crystal & case & functional & result \\
\hline
third transition state of the Ge-Si bond rupture mechanism in the wet etching of SiGe by aqueous OH⁻ (cluster model Ge(SiH$_3$)(OH)$_2$-SiH$_3$) & 2 further explicit waters, etchant at 1 mol/L, associative path; at this point: H transfer & B3LYP-D4/C-PCM & Ge–Si distance to the leaving group 4.105 Å; modulus of the imaginary frequency ω$_i$ 1183 cm^-1 \\
first intermediate in Ge–Si bond rupture by aqueous OH⁻ attack on a Ge(SiH$_3$)(OH)$_2$–SiH$_3$ cluster representing SiGe & 1 further explicit water, etchant at 1 mol/L, associative path; at this point: adduct & B3LYP-D4/C-PCM & Ge–Si distance to the leaving group 2.398 Å \\
intermediate on the aqueous pathway for Ge–Si bond cleavage by HF plus H$_3$O⁺ in the GeH(OH)$_2$–SiH$_3$ cluster representing SiGe & 3 further explicit waters, etchant at 1 mol/L, its parts already together, associative path; at this point: adduct & B3LYP-D4/C-PCM & Ge–Si distance to the leaving group 2.389 Å; new-bond length d(Ge–F) 1.836 Å; ∠(new ligand–central atom–leaving group) 101 ° \\
transition state for hydrolytic cleavage of the Ge-Si bond of the Ge(SiH$_3$)$_2$(OH)-SiH$_3$ cluster of SiGe under acid attack by H$_3$O⁺ in water & 3 further explicit waters, etchant at 1 mol/L, direct path with no adduct; at this point: Ge-O forms, Ge-Si breaks and H transfer & B3LYP-D4/C-PCM & Ge–Si distance to the leaving group 3.460 Å; modulus of the imaginary frequency ω$_i$ 598 cm^-1; forming Ge–O bond distance 1.900 Å; ∠(incoming group···central atom–leaving group) 158 ° \\
first intermediate of oxidative wet etching of SiGe by H$_2$O$_2$, modelled as aqueous oxidation of the Ge-Si bond of the cluster GeH(OH)$_2$-SiH$_3$ & 3 further explicit waters, etchant at 1 mol/L, multistep oxidation; at this point: with the bond whole & B3LYP-D4/C-PCM & Ge–Si distance to the leaving group 2.740 Å \\